First-principles data

| Formula | System | Method | Remark | Result |
|---|---|---|---|---|
| NH3-assisted hydrolysis of the Si–Si bond in the silicon cluster model SiH2(OH)-SiH3 in aqueous solution | microsolvated by 3 extra waters, 1 mol/L etchant, associative route | DLPNO-CCSD(T)/CBS//B3LYP-D4 plus ωB97M-V/SMD solvation | this method missed its lab check | Gibbs free energy barrier at 25 °C (largest rise from the reactants or any preceding minimum) 63.8 kJ/mol; common logarithm of the transition-state theory (TST) rate per bond per second in 1 molar etchant at 25 °C 1.6 |
| aqueous Si(OH)F2-OSi(OH)3 + H2F3⁻ reaction (Si–O cleavage, SiO2 cluster model) | microsolvated by 3 extra waters, 1 mol/L etchant, associative route | LC-ωPBE-D3(BJ)/SMD//B3LYP-D4 | this method missed its lab check | Gibbs free energy barrier at 25 °C (largest rise from the reactants or any preceding minimum) 30.4 kJ/mol; common logarithm of the transition-state theory (TST) rate per bond per second in 1 molar etchant at 25 °C 7.5 |
| aqueous oxidation of the Si-P bond of Si(OH)3-PH2 (a cluster model of phosphorus-doped silicon) by HO2⁻ | 1 M etchant, +3 explicit H2O, multi-step oxidation | r2SCAN-D4/SMD//B3LYP-D4 | this method missed its lab check | Gibbs free energy barrier at 25 °C (largest rise from the reactants or any preceding minimum) 42.3 kJ/mol; common logarithm of the transition-state theory (TST) rate per bond per second in 1 molar etchant at 25 °C 5.4 |
| H3PO4-assisted hydrolysis of the Si–O bond in the silicon oxynitride cluster model Si(OH)3-OSi(NH2)3 in aqueous solution | 3 extra explicit H2O, [etchant] = 1 M, associative alternative to the lowest pathway found | ωB97M-V/C-PCM//B3LYP-D4 | this method missed its lab check | Gibbs free energy barrier at 25 °C (largest rise from the reactants or any preceding minimum) 87.4 kJ/mol |
| H3O⁺-assisted cleavage of the Si–O bond by H3PO4 in water for the Si(OSiH3)2(OH)-OH cluster model of SiO2 | 3 extra explicit H2O, [preassociated etchant] = 1 M, associative mechanism | r2SCAN-D4/SMD//B3LYP-D4 | this method missed its lab check | Gibbs free energy barrier at 25 °C (largest rise from the reactants or any preceding minimum) 73.6 kJ/mol; decadic logarithm of the Eyring–Polanyi rate per bond in s⁻¹ at 25 °C with the pre-formed etchant complex at 1 mol dm⁻³ -0.1 |
| aqueous cleavage of the Si-Si bond of SiF3-SiH2CH3 (a cluster model of carbon-doped silicon) by water | 3 additional explicit water molecules, pure water, associative pathway, not the lowest one found | ωB97M-V/C-PCM//B3LYP-D4 | this method missed its lab check; a structure keeps a stray imaginary mode | Gibbs free energy barrier at 25 °C (largest rise from the reactants or any preceding minimum) 142.4 kJ/mol |
| Si–N bond-breaking reaction between HF2⁻ and a cluster mimicking silicon nitride (Si(OH)3-NHSiH3) under aqueous conditions | microsolvated by 4 extra waters, 1 mol/L etchant, associative route | PBE0-D3(BJ)/SMD//B3LYP-D4 | this method missed its lab check; ωB97M-V's Si-N barriers are far below those from measured etch rates | Gibbs free energy barrier at 25 °C (largest rise from the reactants or any preceding minimum) 46.4 kJ/mol; common logarithm of the transition-state theory (TST) rate per bond per second in 1 molar etchant at 25 °C 4.7 |
| reaction Si(C2H5)(CH3)2-OSiH3 + HF2⁻ (aqueous Si–O cleavage, cluster model for silylated oxides or low-k films) | microsolvated by 3 extra waters, 1 mol/L etchant, associative route | PBE0-D3(BJ)/SMD//B3LYP-D4 | this method missed its lab check | Gibbs free energy barrier at 25 °C (largest rise from the reactants or any preceding minimum) 96.8 kJ/mol; common logarithm of the transition-state theory (TST) rate per bond per second in 1 molar etchant at 25 °C -4.2 |
| aqueous-phase oxidation of SiH2(GeH3)-GeH3 (a model cluster for SiGe) with H2O2 at the Si-Ge bond | 1 further explicit water, etchant at 1 mol/L, one-step oxidation | ωB97M-V/SMD//B3LYP-D4 | this method missed its lab check; ωB97M-V's barriers for Ge and SiGe are far above those from measured etch rates | Gibbs free energy barrier at 25 °C (largest rise from the reactants or any preceding minimum) 139.7 kJ/mol; common logarithm of the transition-state theory (TST) rate per bond per second in 1 molar etchant at 25 °C -11.7; log_10 of the second-order transition-state theory rate constant per bond in M⁻¹ s⁻¹ (25 °C, dilute limit) -11.7 |
| aqueous Si(OSiH3)2(OCH3)-OSiH3 + H3PO4 reaction (Si–O cleavage, SiO2 cluster model) | microsolvated by 3 extra waters, 1 mol/L etchant, associative route | LC-ωPBE-D3(BJ)/SMD//B3LYP-D4 | this method missed its lab check; a lower path may exist | Gibbs free energy barrier at 25 °C (largest rise from the reactants or any preceding minimum) 71.1 kJ/mol; common logarithm of the transition-state theory (TST) rate per bond per second in 1 molar etchant at 25 °C 0.3 |
| aqueous oxidation of the Si-Si bond of Si(OH)3-SiH2PH2 (a cluster model of phosphorus-doped silicon) by peracetic acid | 1 M etchant, +3 explicit H2O, multi-step oxidation | PBE0-D3(BJ)/SMD//B3LYP-D4 | this method missed its lab check | Gibbs free energy barrier at 25 °C (largest rise from the reactants or any preceding minimum) 75.0 kJ/mol; common logarithm of the transition-state theory (TST) rate per bond per second in 1 molar etchant at 25 °C -0.3 |
| the aqueous cleavage of the Sn-O bond of Sn(OH)3-OZn(OH)(H2O)2 (a cluster model of an oxide of In, Ga, Zn or Sn, such as IGZO or ITO) by H3PO4 | 3 further explicit waters, etchant at 1 mol/L, a path on which the metal first binds the new group | r2SCAN-D4/SMD//B3LYP-D4 | this method missed its lab check; the metal has fewer neighbors than in many solids, so may react far more easily than its film; the metal may hold too few waters; ωB97M-V's barriers on metals are below measured ones; forms with a further bridge, which can be much lower, were left out | Gibbs free energy barrier at 25 °C (largest rise from the reactants or any preceding minimum) 47.2 kJ/mol; common logarithm of the transition-state theory (TST) rate per bond per second in 1 molar etchant at 25 °C 4.5 |
| aqueous Si(OH)2F-OSi(OH)3 + HF reaction (Si–O cleavage, SiO2 cluster model) | microsolvated by 2 extra waters, 1 mol/L etchant, associative route | DLPNO-CCSD(T)/CBS//B3LYP-D4 plus ωB97M-V/SMD solvation | this method missed its lab check | Gibbs free energy barrier at 25 °C (largest rise from the reactants or any preceding minimum) 53.3 kJ/mol; common logarithm of the transition-state theory (TST) rate per bond per second in 1 molar etchant at 25 °C 3.5 |
| aqueous-phase oxidation of GeH2F-SiH3 (a model cluster for SiGe) with H2O2 at the Ge-Si bond | 1 M etchant, +3 explicit H2O, multi-step oxidation | ωB97M-V/C-PCM//B3LYP-D4 | this method missed its lab check; ωB97M-V's barriers for Ge and SiGe are far above those from measured etch rates | Gibbs free energy barrier at 25 °C (largest rise from the reactants or any preceding minimum) 111.5 kJ/mol; common logarithm of the transition-state theory (TST) rate per bond per second in 1 molar etchant at 25 °C -6.7 |
| the aqueous cleavage of the Si-O bond of SiF3-OSiH3 (a cluster model of SiO2) by HF | 6 further explicit waters, etchant at 1 mol/L, associative path | ωB97M-V/SMD//B3LYP-D4 | this method missed its lab check; rough, as its top isn't a saddle | Gibbs free energy barrier at 25 °C (largest rise from the reactants or any preceding minimum) 31.9 kJ/mol; common logarithm of the transition-state theory (TST) rate per bond per second in 1 molar etchant at 25 °C 7.2; log_10 of the second-order transition-state theory rate constant per bond in M⁻¹ s⁻¹ (25 °C, dilute limit) 7.2 |
| rupture of the Ge–O linkage of GeF3–OSi(OH)3 (a molecular model of germanium silicate) on reaction with HCl in water | associative alternative to the most favorable pathway found, 1 M etchant as a preformed complex, 3 added explicit waters | ωB97M-V/SMD//B3LYP-D4 | this method missed its lab check; rough, as a constrained structure stands in for a saddle | Gibbs free energy barrier at 25 °C (largest rise from the reactants or any preceding minimum) 30.6 kJ/mol |
| the aqueous cleavage of the Zr-O bond of Zr(OH)3-OZr(OH)3 (a cluster model of ZrO2) by OH⁻ | 1 further explicit water, etchant at 1 mol/L, hydrolysis | LC-ωPBE-D3(BJ)/SMD//B3LYP-D4 | this method missed its lab check; the metal has fewer neighbors than in many solids, so may react far more easily than its film; the metal may hold too few waters; with so few waters the barrier may be far off; ωB97M-V's barriers on metals are below measured ones; forms with a further bridge, which can be much lower, were left out | Gibbs free energy barrier at 25 °C (largest rise from the reactants or any preceding minimum) 55.5 kJ/mol; common logarithm of the transition-state theory (TST) rate per bond per second in 1 molar etchant at 25 °C 3.1 |
| the aqueous cleavage of the B-O bond of B(OH)F-OSi(OH)3 (a cluster model of borosilicate glass) by H3PO4 with H3O⁺ | 3 further explicit waters, etchant at 1 mol/L, its parts already together, an alternative to the lowest path found, associative path | r2SCAN-D4/SMD//B3LYP-D4 | this method missed its lab check | Gibbs free energy barrier at 25 °C (largest rise from the reactants or any preceding minimum) 52.8 kJ/mol |
| neutral Ge–Si bond hydrolysis in Ge(SiH3)(OH)2–SiH3 (SiGe cluster model) in water | neat H₂O, direct path not via an adduct, 2 added explicit H₂O | ωB97M-V/C-PCM//B3LYP-D4 | this method missed its lab check; ωB97M-V's barriers for Ge and SiGe are far above those from measured etch rates | Gibbs free energy barrier at 25 °C (largest rise from the reactants or any preceding minimum) 168.6 kJ/mol; decadic logarithm of the Eyring–Polanyi rate per bond in s⁻¹ at 25 °C in neat water -16.8 |
| the aqueous oxidation of the Si-Si bond of SiH(SiH3)2-SiH3 (a cluster model of silicon) by H2O2 | 1 further explicit water, etchant at 1 mol/L, multistep oxidation | DLPNO-CCSD(T)/CBS//B3LYP-D4 plus ωB97M-V/SMD solvation | this method missed its lab check | Gibbs free energy barrier at 25 °C (largest rise from the reactants or any preceding minimum) 152.4 kJ/mol; common logarithm of the transition-state theory (TST) rate per bond per second in 1 molar etchant at 25 °C -13.9 |
| F⁻-induced Si-Ge bond rupture with NH4⁺ present in the SiH(GeH3)2-GeH3 cluster model of SiGe in aqueous media | 3 extra explicit H2O, [preassociated etchant] = 1 M, associative mechanism | LC-ωPBE-D3(BJ)/SMD//B3LYP-D4 | this method missed its lab check; ωB97M-V's barriers for Ge and SiGe are far above those from measured etch rates | Gibbs free energy barrier at 25 °C (largest rise from the reactants or any preceding minimum) 109.6 kJ/mol; decadic logarithm of the Eyring–Polanyi rate per bond in s⁻¹ at 25 °C with the pre-formed etchant complex at 1 mol dm⁻³ -6.4 |
| aqueous cleavage of the Si-Si bond of SiF3-SiH2PH2 (a cluster model of phosphorus-doped silicon) by HF2⁻ | microsolvated by 3 extra waters, 1 mol/L etchant, associative route | PBE0-D3(BJ)/SMD//B3LYP-D4 | this method missed its lab check | Gibbs free energy barrier at 25 °C (largest rise from the reactants or any preceding minimum) 58.4 kJ/mol; common logarithm of the transition-state theory (TST) rate per bond per second in 1 molar etchant at 25 °C 2.6 |
| aqueous Si(OH)2F-OSi(OH)3 + HF2⁻ reaction (Si–O cleavage, SiO2 cluster model) | 1 explicit waters beyond the reactants, c(etchant) = 1 mol/L, associative | r2SCAN-D4/SMD//B3LYP-D4 | this method missed its lab check; with so few waters the barrier may be far off | Gibbs free energy barrier at 25 °C (largest rise from the reactants or any preceding minimum) 38.2 kJ/mol; common logarithm of the transition-state theory (TST) rate per bond per second in 1 molar etchant at 25 °C 6.1 |
| NH3-mediated Si–Ge bond hydrolysis in Si(GeH3)2(OH)–GeH3 (SiGe cluster model) in water | 3 extra explicit H2O, [etchant] = 1 M, associative alternative to the lowest pathway found | ωB97M-V/SMD//B3LYP-D4 | this method missed its lab check; ωB97M-V's barriers for Ge and SiGe are far above those from measured etch rates | Gibbs free energy barrier at 25 °C (largest rise from the reactants or any preceding minimum) 57.8 kJ/mol |